DFT results

crystal  symmetry  method  conduction-band effective mass [m_e]
LiMn2O10S2  #1  r2SCAN+U  0.74
CsYP2Se4S3  C2  r2SCAN+rVV10  0.60
Ti2Sr3O5F4  #139  r2SCAN meta-GGA  0.65
MgAl2Te2Se2  P1  r2SCAN+rVV10  0.45
AgNiC2O6  #15  r2SCAN+U  8.60
BiAgRbCs  #11  r2SCAN+rVV10  0.26
K2SrP2O6  C2/m  r2SCAN meta-GGA  0.77
Y3BSe6  #36  r2SCAN+rVV10  0.79
PaLiCS  #166  r2SCAN meta-GGA  1.70
GaK3F6  #14  r2SCAN meta-GGA  0.56
FeCa2AsO6  #99  r2SCAN+U  6.50
MgO  P63/mmc  r2SCAN meta-GGA  0.44
CuK2Br2Cl  #63  r2SCAN+rVV10  0.45
SnZnCa2F8  #10  r2SCAN meta-GGA  0.74
Pb4SBr6  #8  r2SCAN+rVV10  0.37
VRb5O4F2  #38  r2SCAN meta-GGA  0.72